Within HSE, Cs2 Mo3 O10 [C2/c] is found to have a net magnetic moment μ of 0.00 Bohr magnetons per atom. Gd2 Ir1 Mg1 O6 [P2$_1$/c] was studied in r²SCAN, where its theoretical density equals 8.91 g cm⁻³, its ΔE vs. competing phases equals 13 meV per atom and its cohesive energy of the solid equals 6.13 eV/atom. Within r²SCAN, the (11-20) surface of Zr3Ru4In [R-3m] is found to have a H$_2$O adsorption energy (r2SCAN) of -0.87 eV, a NH$_3$ adsorption energy (r2SCAN) of -1.06 eV and an adsorption energy of H$_2$O relative to that of NH$_3$ at the r²SCAN level of 0.195 eV. As3 S1 Sc4 [R-3m] was studied in r²SCAN, where its formation energy equals -1.74 eV/atom. molybdenum pentoxide [I-4] was studied in r²SCAN+U, where its theoretical density equals 4.78 g cm⁻³. Ti3Tc2Ag [P4/mmm] was studied in r²SCAN+rVV10, where its bulk modulus K equals 170 GPa. The (10-1) surface of AgTa2Te4 [Pm] was studied in the study of adsorption in HSE06 (starting from r²SCAN+rVV10's structures) (remark: on one of two sides that nearly tie), where its HSE06 adsorption energy of CO equals -1.17 eV. C2 N2 Ta1 Zr3 [R-3m] was studied in r²SCAN, where its formation energy equals -1.43 eV/atom. A Sb dopant on a Se site ($\mathrm{Sb_{Se}}$) in Bi3 F1 O14 Se5 [P2$_1$] was studied in the study of a defect (r²SCAN, against HSE06's band edges, with one trapped carrier's self-interaction removed), where its ΔH$_f$ of the defect at E$_F$ = E$_{VBM}$ + E$_g$/2 in its most favorable growth limit equals 0.97 eV. Ge1 O5 Pb3 [P2$_1$] was studied in r²SCAN, where its theoretical density equals 8.25 g cm⁻³, its ΔE vs. competing phases equals -3 meV per atom and its cohesive energy of the solid equals 4.39 eV/atom. the (10-14) Pb1 Sn1 Te2 surface [R-3m] was studied in r²SCAN+rVV10, where its E$_{surf}$ equals 0.34 J/m². Gd2CF2 [P-3m1] was studied in r²SCAN, where its formation energy equals -2.59 eV/atom.